Ti2Nb2Cu3 (P6/mmm, no. 191)
functional: PBEsol
ρ_calc: 7.65 g/cm3
density of states at the Fermi energy: 1.06 per eV per atom

GdSBr (P21/c, no. 14)
functional: r²SCAN+D3
ρ_calc: 5.68 g/cm3
decomposition energy (negative if stable): -9 meV atom⁻¹
measured: density 5.62 g/cm³ (monoclinic, X-ray density)